DFT results

compound & space group & theory & result \\
\hline
hexagonal Hf2Zr7 & P-62m, no. 189 & DFT-r2SCAN & real part of the dielectric constant at a wavelength of 633 nm -0.53; imaginary part of the dielectric function at 633 nm 28 \\
SrCaCuGa & Amm2 & DFT-r2SCAN & L* value 78; a* 7; CIELAB b* (+ yellow, − blue) 2; chroma C* 7 \\
tetragonal SrMg4Rh2 & P4_2/mnm, no. 136 & DFT-r2SCAN & N(EF) 0.38 per eV per atom \\
hexagonal TbInO3 & P6_3cm, no. 185 & DFT-r2SCAN & electron eff. mass (ab plane) 0.39 m_0; electron effective mass along [001] 0.41 m_0 \\
Pd8Al2Sn & Immm & DFT-r2SCAN & L* value 84; a* -1; CIELAB b* (+ yellow, − blue) 3; chroma C* 4 \\
tetragonal Pt3In & I4/mmm, no. 139 & DFT-r2SCAN & average QTAIM charge of Pt -0.38 e; average QTAIM charge of In 1.13 e \\
orthorhombic LaNi & Cmcm, no. 63 & DFT-r2SCAN & average QTAIM charge of La 1.13 e; average QTAIM charge of Ni -1.13 e \\
rhombohedral BaSrCuGe & R3m, no. 160 & r²SCAN+rVV10 & real part of the dielectric constant at a wavelength of 633 nm 0.39; imaginary part of the dielectric function at 633 nm 8.7 \\
RaUS3 & Pnma & r²SCAN+rVV10 & average Bader volume of Ra 31.6 Å3; average Bader volume of U 19.3 Å3; average Bader volume of S 31.3 Å3 \\
zircon-type CeVO4 & - & r²SCAN+U & number of 2p electrons per oxygen atom in filled states 4.7; occupied O 2p band center relative to the valence band maximum -4.67 eV \\
triclinic La3(BO3)S3 & P-1, no. 2 & DFT-r2SCAN & electron DOS effective mass 1.3 m_0; electron effective density of states (Nc) at 300 K 3.6e+19 cm^-3; gap to the next-higher conduction band 0.50 eV; hole eff. mass 1.3 m_0; valence-band density-of-states effective mass 1.4 m_0; NV (300 K) 4e+19 cm^-3 \\
Ni5GeO4(BO3)2 & Pmc21 & r²SCAN+U shifted to the HSE06 gap & static index of refraction (electronic only) 1.98; ion-clamped dielectric constant 3.93; refractive index n (λ = 589 nm) 2.04; birefringence in the long-wavelength limit 0.050; double refraction for 589 nm light 0.072; direct absorption onset at α = 1 μm⁻¹ 3.08 eV \\
Ru5Al4Sn & P4/mmm & DFT-r2SCAN & interband part of Im ε(ω) at a photon energy of 3 eV 11; interband part of Im ε(ω) at a photon energy of 5 eV 5.5 \\
trigonal SrZnVF6 & P312, no. 149 & r²SCAN+U & E_above_hull 32 meV/atom; crystal density 4.04 g/cm^3 \\
monoclinic Tl2SbI5 & C2/m, no. 12 & r²SCAN+rVV10 & electric field gradient Vzz at Tl 5.15 ×10²¹ V/m²; quadrupole asymmetry parameter for thallium 0.11; electric field gradient Vzz at Sb 5.27 ×10²¹ V/m²; quadrupole asymmetry parameter for antimony 0.11; magnitude of the Sb quadrupole coupling constant 69.2 MHz; highest zero-field quadrupole resonance frequency of the Sb nuclei 20.7 MHz \\
orthorhombic BaFeN3 & Cmcm, no. 63 & DFT-r2SCAN & average QTAIM charge of Ba 1.50 e; average QTAIM charge of Fe 1.26 e; average QTAIM charge of N -0.92 e \\